Simulation summary

PBEsol ΔSCF on r²SCAN+rVV10 geometries gives an I atom (bonded to Hf, and to Ti of the surface; one of 3 alike) of intact adsorbed HfI4 on bare anatase TiO2(101) (coverage 0.86 per nm²) (remark: not checked against measurements) an I 3d5/2 binding energy shift relative to I bonded to Hf in gas-phase HfI$_4$ of -1.84 eV.
HSE06 ΔSCF on r²SCAN+rVV10 geometries predicts that an I atom (in I2Si; bonded to Si; one of 2 alike) of the adsorbed product of the step O-H* + O-SiI3* → (O)2SiI2* + HI (earlier: SiI4 binds at O-H and loses I as HI) on amorphous SiO$_2$ surface at a coverage of 4.1 OH per nm² (coverage 0.69 × 10¹⁴ cm⁻²) (remark: not checked against measurements; one small patch, and a learned potential made the glass; the surface is metastable, as it has a lower form; the product may have lower forms) has an I 3d5/2 binding energy shift relative to I bonded to Si in gas-phase SiI$_4$ of -0.26 eV.
RPBE ΔSCF on r²SCAN+rVV10 geometries predicts that an I atom (bonded to Ti, and to 3 Ru of the surface; one of 2 alike) of intact adsorbed TiI4 on adsorbate-free Ru (0001) facet (coverage 0.99 × 10¹⁴ cm⁻²) (remark: not checked against measurements; partly dissociated, with a bond stretched by over 18%; at best metastable, as a reacted form is lower) has a core-level I 3d5/2 binding-energy shift (relative to I bonded to Ti in gaseous titanium tetraiodide, after adding the adsorbate-free surface's work function) of -1.06 eV.
PBEsol ΔSCF on r²SCAN+rVV10 geometries gives an I atom (bonded to Si, and to Si and Co of the surface; one of 2 alike) of intact adsorbed SiI4 on bare CoSi2(111), ending in a Si-Co-Si trilayer (coverage 0.91 per nm²) (remark: not checked against measurements; at best metastable, as a reacted form is lower) a BE(I 3d5/2) + Φ(adsorbate-free surface) − BE(I 3d5/2, I bonded to Si in SiI$_4$ gas) of -1.50 eV.
PBEsol ΔSCF on r²SCAN+rVV10 geometries predicts that an I atom (in I3Ti; bonded to Ti) of reacted TiI4 (split into I3Ti (on O and Zr) and I (on Zr)) on pristine ($\bar{1}$11) facet of m-ZrO$_2$ (coverage 0.75 × 10¹⁴ cm⁻²) (remark: not checked against measurements; other products may be lower) has a core-level I 3d5/2 binding-energy shift (relative to I bonded to Ti in gaseous titanium tetraiodide) of -2.17 eV.
all-electron r²SCAN ΔSCF on r²SCAN+rVV10 geometries predicts that an I atom (bonded to Si; one of 4 alike) of gaseous silicon tetraiodide (SiI4) (isolated molecule) has an I 3d5/2 binding energy shift relative to I bonded to H in gas-phase HI of -0.94 eV.
r²SCAN ΔSCF on r²SCAN+rVV10 geometries gives an I atom (bonded to Ti, and to 3 Ir of the surface; one of 2 alike) of intact adsorbed TiI4 on 0.25 ML O(fcc)/Ir(111)-(2×2) (coverage 0.98 × 10¹⁴ cm⁻²) (remark: not checked against measurements; at best metastable, as a reacted form is lower; a bond of the surface opens) a core-level I 3d5/2 binding-energy shift (relative to I bonded to Ti in gaseous titanium tetraiodide, after adding the adsorbate-free surface's work function) of -0.73 eV, an initial-state part of the I 3d5/2 shift (relative to I bonded to Ti in gaseous titanium tetraiodide, after adding the adsorbate-free surface's work function) of 1.91 eV and a final-state (screening) part of the I 3d5/2 shift (relative to I bonded to Ti in gaseous titanium tetraiodide, after adding the adsorbate-free surface's work function) of -2.64 eV.
RPBE ΔSCF on r²SCAN+rVV10 geometries predicts that an I atom (bonded to 4 Ta of the surface; one of 2 alike) of reacted SiH2I2 (split into SiH (on Ta), H (on Ta) and 2 × I (on Ta)) on bare Ta(110) (coverage 0.81 per nm²) (remark: not checked against measurements; other products may be lower) has a BE(I 3d5/2) + Φ(adsorbate-free surface) − BE(I 3d5/2, I bonded to Si in SiH$_2$I$_2$ gas) of -1.47 eV.